Computed values

In7Te (#225) (ε_[111] = -1.6%, uniaxial) was studied in r²SCAN, where its mean nearest-neighbor separation equals 3.369 Å and its shortest bond length from Te to its first coordination sphere equals 3.369 Å.
Within rVV10, Fe3SnSe2 (P63/mmc) (on the lattice of Fe3SnTe2) is found to have a mean nearest-neighbor separation of 2.484 Å and an average Se-site bond length (4 nearest neighbors) of 2.645 Å.
HoIr3Cu2 (P6/mmm) (on the lattice of HoCo3Cu2) was studied in PBEsol, where its mean nearest-neighbor separation equals 2.482 Å and its average Ir-site bond length (8 nearest neighbors) equals 2.423 Å.
Cl5Cs2Tl (#107) (under uniaxial strain of +1.5% in the [110] direction, other dimensions fixed) was studied in HSE06, where its mean nearest-neighbor separation equals 2.803 Å, its shortest bond length from Cl to its first coordination sphere equals 2.455 Å and its largest Cl–ligand distance in the first coordination shell equals 2.560 Å.
Within r²SCAN, CY5 (#166) (under uniaxial strain of +2.4% in the [1-100] direction, other dimensions fixed) is found to have a mean nearest-neighbor separation of 3.042 Å, a shortest bond length from C to its first coordination sphere of 2.487 Å and a largest C–ligand distance in the first coordination shell of 2.515 Å.
HgS2Zn (#11) (in the unit cell of CdHgS2) was studied in r2SCAN+rVV10, where its mean nearest-neighbor separation equals 2.342 Å and its average Zn-site bond length (3 nearest neighbors) equals 2.332 Å.
Within r²SCAN, Ag7Sn2 (#164) (in the unit cell of Ag7Al2) is found to have a mean nearest-neighbor separation of 2.763 Å and an average Sn-site bond length (8 nearest neighbors) of 2.796 Å.
Within PBEsol, MgRh4CoGa2 (P4/mmm) (+3.6% shear strain between [001] and [110]) is found to have a mean nearest-neighbor separation of 2.548 Å, a shortest bond length from Rh to its first coordination sphere of 2.533 Å and a largest Rh–ligand distance in the first coordination shell of 3.107 Å.
AgAu2Cu2Pd3 (#160) (in the unit cell of Ni3AgCu2Au2) was studied in PBEsol, where its mean nearest-neighbor separation equals 2.515 Å and its mean first-shell distance at the Pd site equals 2.713 Å.
Within PBEsol, Co2NiGa (P4/mmm) (spins up-up-down-down) is found to have a mean nearest-neighbor separation of 2.451 Å.
Within r²SCAN, H2LuO2S2Y (#6) (+2.4% (001) biaxial strain, out-of-plane dimension fixed) is found to have a mean nearest-neighbor separation of 1.757 Å, a shortest bond length from O to its first coordination sphere of 0.973 Å and a largest O–ligand distance in the first coordination shell of 0.973 Å.
Co5Ni3Pt2 (#38) ([010], [001] shear strain component = +2.25%) was studied in r²SCAN, where its mean nearest-neighbor separation equals 2.475 Å, its shortest bond length from Ni to its first coordination sphere equals 2.382 Å and its largest Ni–ligand distance in the first coordination shell equals 2.705 Å.
Within r²SCAN, Sc5Sb4Se (Immm) (on the lattice of Sc5Sb4S) is found to have a mean nearest-neighbor separation of 2.864 Å and an average Se-site bond length (6 nearest neighbors) of 2.838 Å.
CsSe3 (#2) (under uniaxial strain of +2.4% in the [001] direction, other dimensions fixed) was studied in r²SCAN, where its mean nearest-neighbor separation equals 2.692 Å, its shortest bond length from Se to its first coordination sphere equals 2.327 Å and its largest Se–ligand distance in the first coordination shell equals 2.389 Å.
TiTaCo2Al4 (Pmm2) (+1.5% biaxial strain in the (010) plane, other dimensions held) was studied in r²SCAN, where its mean nearest-neighbor separation equals 2.528 Å, its shortest bond length from Al to its first coordination sphere equals 2.443 Å and its largest Al–ligand distance in the first coordination shell equals 3.026 Å.
tetragonal Mo2B (I4/mcm) (+1% uniaxial strain along [001], other dimensions held) was studied in r²SCAN, where its mean nearest-neighbor separation equals 2.383 Å, its shortest bond length from B to its first coordination sphere equals 2.383 Å and its largest B–ligand distance in the first coordination shell equals 2.402 Å.
Within PBEsol, NOV4 (#109) (in the unit cell of Ti4NO) is found to have a mean nearest-neighbor separation of 2.006 Å and an average V-site bond length (3 nearest neighbors) of 2.063 Å.
YAuZn2Ge (I4mm) (on the lattice of CaAuZn2Ge) was studied in PBEsol, where its mean nearest-neighbor separation equals 2.638 Å and its average Y-site bond length (16 nearest neighbors) equals 3.316 Å.
Within PBEsol, Ir3Ni (#123) (in the unit cell of Pt3Ni) is found to have a mean nearest-neighbor separation of 2.671 Å and an average Ir-site bond length (12 nearest neighbors) of 2.712 Å.
IrTa (#62) was studied in r²SCAN (remark: doubtful), where its mean nearest-neighbor separation equals 2.647 Å, its lattice parameter along the a axis equals 5.317 Å, its length of lattice vector b equals 4.455 Å and its cell parameter along the c axis equals 5.488 Å.
Within r²SCAN, Cu7Ir (#123) ([100], [001] shear strain component = +3.6%) is found to have a mean nearest-neighbor separation of 2.494 Å, a shortest bond length from Ir to its first coordination sphere of 2.552 Å and a largest Ir–ligand distance in the first coordination shell of 2.633 Å.
Na2NiO2 (#71) (-1.5% (100) biaxial strain, out-of-plane dimension fixed) was studied in r²SCAN, where its mean nearest-neighbor separation equals 2.034 Å, its shortest bond length from Na to its first coordination sphere equals 2.269 Å and its largest Na–ligand distance in the first coordination shell equals 2.271 Å.
Within r²SCAN, potassium hexafluorotechnetate(IV) (#164) (in the unit cell of Ag2TcF6) is found to have a mean nearest-neighbor separation of 2.076 Å and an average K-site bond length (12 nearest neighbors) of 2.730 Å.
Al4CuNiRh6 (#139) (+2.4% (001) biaxial strain, out-of-plane dimension fixed) was studied in PBEsol, where its mean nearest-neighbor separation equals 2.583 Å, its shortest bond length from Al to its first coordination sphere equals 2.566 Å and its largest Al–ligand distance in the first coordination shell equals 3.070 Å.